Calculated properties

Calculations on Cr1 Fe2 Pt1 (P4/mmm, #123) with r2SCAN meta-GGA yield an average interband ε₂ between 800 and 2500 nm of 23.

Calculations on Ag5 Pt1 (Cmmm, #65) with r2SCAN meta-GGA yield an average interband ε₂ between 800 and 2500 nm of 30.

Calculations on La2Rh4AgSb3 (P-4m2) with r2SCAN meta-GGA yield an average interband ε₂ between 800 and 2500 nm of 32.

Calculations on Fe4 Pt1 Rh5 (P4/mmm, #123) with r2SCAN meta-GGA yield an average interband ε₂ between 800 and 2500 nm of 42.

Calculations on Ba1 Cu1 Rh1 (P-6m2, #187) with r2SCAN meta-GGA yield an average interband ε₂ between 800 and 2500 nm of 22.

With r2SCAN meta-GGA, we obtain for Co2 Ga5 Zr1 (I4/mmm, #139) an average interband ε₂ between 800 and 2500 nm of 30.

Calculations on La3 Pd12 Sn1 (P4/mmm, #123) with r2SCAN meta-GGA yield an average interband ε₂ between 800 and 2500 nm of 20.

Calculations on Al1 Ge1 Zr4 (I422, #97) with r2SCAN meta-GGA yield an average interband ε₂ between 800 and 2500 nm of 34.